Calculated properties

The reaction SiCl2(g) + H* → SiHCl2* (insertion in a surface bond) at a surface Si atom on H/Si(111) (1.15 nm² simulation cell) was studied in transition-state theory on ωB97M-V//r2SCAN+rVV10 (remark: not checked against measurements), where its log10 of the rate constant of crossing the barrier in s⁻¹ (from the adsorbed state, 800 °C) equals 9.2.